First-principles data

aluminium nitride, B–O defect pair (B$_{\mathrm{Al}}$–O$_{\mathrm{N}}$), charge 0, spin 1/2, about Cs symmetry by r²SCAN on HSE06 geometries => net spin on all the Al atoms 0.25 electrons, net spin on all the B atoms 0.49 electrons, net spin on all the N atoms 0.26 electrons, net spin on all the O atoms 0.00 electrons
alpha-aluminum(III) oxide, Mg–Zn defect pair (Mg$_{\mathrm{Al}}$–Zn$_{\mathrm{Al}}$), charge -1, spin 1/2, about C1 symmetry by DD-PBE0 on HSE06 geometries (remark: HSE06, which gave the structure, may spread the hole too far) => net spin on all the Al atoms -0.01 electrons, net spin on all the Mg atoms 0.00 electrons, net spin on all the O atoms 0.93 electrons, net spin on all the Zn atoms 0.09 electrons